DFT results

Calculations on LuMg4Al3Cr4S16 in P2/m with r2SCAN yield a density ρ of 3.29 g/cm³, a decomposition energy ΔE_d (compound minus competing phases) of 21 meV atom⁻¹ and an atomization energy per atom of 4.37 eV per atom.